DFT results

Mn1 Pd11 (Immm) | DFT-PBEsol (remark: not the ground state) | longest distance from Pd to its first shell of neighbours 2.769 Å
Nb1 Pd1 Si1 (Pnma), biaxially strained by -1% in the (001) plane | DFT-r2SCAN | longest distance from Pd to its first shell of neighbours 2.472 Å | strain normal to the (001) plane 0.980 %
Cr1 Pd2 (P2₁/m), biaxially strained by +2.4% in the (001) plane | DFT-PBEsol | longest distance from Pd to its first shell of neighbours 2.789 Å | strain normal to the (001) plane -2.817 %
Co1 Mn2 Pd3 Pt2 (Amm2), at 20 GPa | DFT-PBEsol | longest distance from Pd to its first shell of neighbours 2.700 Å | change in volume -8.234 %
FePd2Ni (P2/m), at 4 GPa | DFT-PBEsol | longest distance from Pd to its first shell of neighbours 2.659 Å | change in volume -1.834 %
Cu2 Pd2 Sn1 (C2/m), biaxially strained by +2% in the (001) plane | DFT-r2SCAN | longest distance from Pd to its first shell of neighbours 2.902 Å | strain normal to the (001) plane -3.267 %
La4 O7 Pd1 (C2/m), +0.5% [001] uniaxial strain | DFT-HSE06 | longest distance from Pd to its first shell of neighbours 2.025 Å | mean transverse strain -0.122 %
PtPdSi2 (P21/m), -3% biaxial strain in the (100) plane | DFT-r2SCAN | longest distance from Pd to its first shell of neighbours 2.962 Å | strain normal to the (100) plane 3.356 %
Pt5PdS12 (C2/m), +1.6% uniaxial strain along [100] | r²SCAN+D3(BJ) | longest distance from Pd to its first shell of neighbours 2.402 Å | mean transverse strain -0.588 %
Ag4 Pd2 Ti1 (C2/m), +1% [010] uniaxial strain | DFT-r2SCAN | longest distance from Pd to its first shell of neighbours 3.114 Å
NiPd2CuSn4 (C2/m), -2.4% uniaxial strain along [001] | DFT-r2SCAN | longest distance from Pd to its first shell of neighbours 2.741 Å | mean transverse strain 0.980 %
Pb1 Pd8 Sn3 (Pm), -1% [100] uniaxial strain | DFT-r2SCAN | longest distance from Pd to its first shell of neighbours 3.257 Å
Pd1 Pt4 (C2/m), at 4 GPa | DFT-r2SCAN | longest distance from Pd to its first shell of neighbours 2.780 Å | change in volume -1.500 %
Br1 Cs2 F3 Pd1 (Amm2), biaxially strained by -1.5% in the (001) plane | DFT-HSE06 | longest distance from Pd to its first shell of neighbours 2.016 Å | strain normal to the (001) plane 1.798 %
Ba2RhPdSn4 (Amm2), +1.5% biaxial strain in the (100) plane | DFT-r2SCAN | longest distance from Pd to its first shell of neighbours 2.787 Å | strain normal to the (100) plane -1.586 %
MnP-type PdSi (Pnma), at 4.5 GPa | DFT-r2SCAN | longest distance from Pd to its first shell of neighbours 2.879 Å | change in volume -2.553 %